[PBEsol ΔSCF on r2SCAN+rVV10 geometries] β-Si3N4(0001) surface with 6.0 NH2 and 6.0 NH groups per nm², surface N atom (bonded to 2 H and N; 0.6 Å below the adsorbate-free surface's top heavy atom) beside reacted XeF2 (split into Xe (with no bond to the surface), F (with no bond to the surface) and F (on Si)), 0.67 nm⁻² coverage (remark: its lab check passed, but had no case like this; other products may be lower): N 1s XPS peak position on a binding-energy scale zeroed at the adsorbate-free surface's vacuum level and calibrated with one measured line = 404.36 eV, N 1s chemical shift referenced to the substrate's own N 1s line = 3.81 eV
[r2SCAN ΔSCF on r2SCAN+rVV10 geometries] bare a-InGaZnO4 surface, N atom (in C6H18N3Si; bonded to 2 C and Si; one of 2 alike) of reacted SiH(NMe2)3 (split into C6H18N3Si (on O and Zn) and H (on Ga)), 0.86 nm⁻² coverage (remark: its lab check passed, but had no case like this; one small patch, and a learned potential made the glass; other products may be lower): N 1s XPS peak position on a binding-energy scale zeroed at the adsorbate-free surface's vacuum level and calibrated with one measured line = 404.35 eV
[PBEsol ΔSCF on r2SCAN+rVV10 geometries] amorphous HfO2 bearing 6.7 OH groups per square nanometer, N atom (bonded to 2 C, and to Hf of the surface) of intact adsorbed imidazole, 0.84 nm⁻² coverage (remark: its lab check passed, but had no case like this; one small patch, and a learned potential made the glass): N 1s XPS peak position on a binding-energy scale zeroed at the adsorbate-free surface's vacuum level and calibrated with one measured line = 404.04 eV
[r2SCAN ΔSCF on r2SCAN+rVV10 geometries] (2×2)-O/Ru(0001) (0.25 ML, hcp hollow), N atom (bonded to 3 C) of intact adsorbed NEt3, 0.99 nm⁻² coverage (remark: its lab check passed, but had no case like this): binding energy of the N 1s photoemission line (zero at the Fermi level, calibrated using one measured line) = 398.67 eV
[HSE06 ΔSCF on r2SCAN+rVV10 geometries] dried a-SiO2 with strained, exposed Si atoms and 1.4 free OH groups per nm², N atom (bonded to C and N) of intact adsorbed 1,2,4-triazole, 0.69 nm⁻² coverage (remark: its lab check passed, but had no case like this; one small patch, and a learned potential made the glass; the surface is metastable, as it has a lower form; less sure, as electrons probably drifted into a level that the hole pulls down): N 1s XPS peak position on a binding-energy scale zeroed at the adsorbate-free surface's vacuum level and calibrated with one measured line = 407.37 eV
[r2SCAN ΔSCF on r2SCAN+rVV10 geometries] distorted cubic TaN(100) without adsorbates, surface N atom (bonded to 5 Ta, and to Mo of the adsorbate; 0.6 Å below the adsorbate-free surface's top heavy atom) beside intact adsorbed MoF6, 0.65 nm⁻² coverage (remark: its lab check passed, but had no case like this; the thin slab distorts; the surface is metastable, as it has a lower form; the slab is probably too thin, so it may be 0.4 eV off; at best metastable, as a reacted form is lower): binding energy of the N 1s photoemission line (zero at the Fermi level, calibrated using one measured line) = 397.65 eV, N 1s chemical shift referenced to the substrate's own N 1s line = -0.78 eV, initial-state contribution to the N 1s core-level shift relative to the substrate peak = -0.80 eV, N 1s XPS shift due to final-state effects, measured from the substrate's own peak = 0.02 eV
[r2SCAN ΔSCF on r2SCAN+rVV10 geometries] dimerized Si(100) (2×1) fully covered by OH/H pairs, one per dimer, with the OH groups in line along one side of the row, N atom (in C9H24HfN3; bonded to 2 C and Hf; one of 3 alike) of the adsorbed product of the step O-H* + Hf(NEtMe)4 → O-Hf(NEtMe)3* + HNEtMe, 0.85 nm⁻² coverage (remark: its lab check passed, but had no case like this; the product may have lower forms): N 1s XPS peak position on a binding-energy scale zeroed at the adsorbate-free surface's vacuum level and calibrated with one measured line = 402.46 eV
[RPBE ΔSCF on r2SCAN+rVV10 geometries] bare TiN(100), surface N atom (bonded to 5 Ti, and to Ru of the adsorbate; 0.1 Å below the adsorbate-free surface's top heavy atom) beside the adsorbed product of the step RuO4 → RuO3* + O*, coverage 0.86 per nm² (remark: its lab check passed, but had no case like this; may be in another magnetic state; the product may have lower forms): binding energy of the N 1s photoemission line (zero at the Fermi level, calibrated using one measured line) = 397.15 eV, N 1s chemical shift referenced to the substrate's own N 1s line = -0.07 eV
[RPBE ΔSCF on r2SCAN+rVV10 geometries] bare, unpassivated (110) NiAl, N atom (bonded to H, and to 2 Al and Ni of the surface) of intact adsorbed NH, 1.08 nm⁻² coverage (remark: its lab check passed, but had no case like this): binding energy of the N 1s photoemission line (zero at the Fermi level, calibrated using one measured line) = 396.84 eV
[PBEsol ΔSCF on r2SCAN+rVV10 geometries] hydroxyl-terminated α-Al2O3(0001) at a bridging OH coverage of 15.3 nm⁻², N atom (in C10H24MoN3; bonded to 2 C and Mo; accepting an H bond from O) of the adsorbed product of the step O-H* + Mo(NtBu)2(NMe2)2 → O-Mo(NtBu)2(NMe2)* + HNMe2, 0.73 nm⁻² coverage (remark: its lab check passed, but had no case like this; the product may have lower forms): N 1s XPS peak position on a binding-energy scale zeroed at the adsorbate-free surface's vacuum level and calibrated with one measured line = 402.98 eV
[r2SCAN ΔSCF on r2SCAN+rVV10 geometries] bare Ir(111), N atom (bonded to N and O) of intact adsorbed N2O, coverage 0.98 per nm² (remark: at best metastable, as a reacted form is lower): binding energy of the N 1s photoemission line (zero at the Fermi level, calibrated using one measured line) = 399.28 eV
[HSE06 ΔSCF on r2SCAN+rVV10 geometries] gaseous 1,3-dimethylimidazol-2-ylidene (IMe), N atom (bonded to 3 C; one of 2 alike), isolated molecule: vacuum-referenced N 1s core-level binding energy calibrated against one experimental peak = 405.84 eV, shift in N 1s core ionisation energy relative to nitrogen attached to 3 H in NH3 gas = 0.32 eV
[PBEsol ΔSCF on r2SCAN+rVV10 geometries] bare AlN(10-10), surface N atom (bonded to 3 Al, and to Ga of the adsorbate; 0.1 Å above the adsorbate-free surface's top heavy atom; one of 2 alike) beside reacted GaMe3 (split into CH3Ga (on Al and N) and 2 × CH3 (on Al)), coverage 1.08 per nm² (remark: its lab check passed, but had no case like this; other products may be lower): N 1s XPS peak position on a binding-energy scale zeroed at the adsorbate-free surface's vacuum level and calibrated with one measured line = 401.48 eV, N 1s chemical shift referenced to the substrate's own N 1s line = 0.13 eV
[RPBE ΔSCF on r2SCAN+rVV10 geometries] Mo(110)-(2×1) with 0.5 ML of O in threefold hollow sites, N atom (bonded to 2 C) of intact adsorbed 1,2,4-triazole, 0.89 nm⁻² coverage (remark: its lab check passed, but had no case like this): binding energy of the N 1s photoemission line (zero at the Fermi level, calibrated using one measured line) = 399.04 eV
[r2SCAN ΔSCF on r2SCAN+rVV10 geometries] Si-terminated bare CoSi2(111) surface (outermost trilayer Si-Co-Si), N atom (bonded to 2 C and Zr, and to Si of the surface; one of 3 alike) of intact adsorbed ZrCp(NMe2)3, 0.91 nm⁻² coverage (remark: its lab check passed, but had no case like this): binding energy of the N 1s photoemission line (zero at the Fermi level, calibrated using one measured line) = 398.97 eV
[PBEsol ΔSCF on r2SCAN geometries] TiN(001)/amorphous HfO2/TiN(001) with an excess of 5.2 O atoms nm⁻², added N atom (bonded to 1 Ti at 1.74 Å and 2 Hf at 2.14 to 2.75 Å; 2.1 Å into the amorphous HfO2 from the electrode's outer plane) at N on O's site (2.1 Å into the amorphous HfO2 from the electrode's outer plane) in a stack (remark: atoms' shifts narrowly missed their lab check; one small model of the interface; the stack has a lower, rebuilt form): nitrogen 1s photoelectron binding energy Eb below the Fermi level, calibrated to one experimental reference line = 395.37 eV, ΔBE of N 1s (reference: mean line inside the electrode, defect absent) = -2.13 eV, initial-state (IS) core-level shift ΔEIS of N 1s, with the mean binding energy inside the electrode of the defect-free system taken as zero = -2.27 eV, N 1s BE shift due to core-hole screening, relative to the mean line inside the electrode with the defect absent = 0.14 eV
[r2SCAN ΔSCF on r2SCAN+rVV10 geometries] hydroxylated monoclinic ZrO2 (-111) facet with 4.5 μ-OH groups per nm², N atom (in C6H18N3Zr; bonded to 2 C and Zr, and to Zr of the surface; one of 2 alike) of the adsorbed product of the step O-H* + Zr(NMe2)4 → O-Zr(NMe2)3* + HNMe2, 0.75 nm⁻² coverage (remark: its lab check passed, but had no case like this; the product may have lower forms): N 1s XPS peak position on a binding-energy scale zeroed at the adsorbate-free surface's vacuum level and calibrated with one measured line = 402.61 eV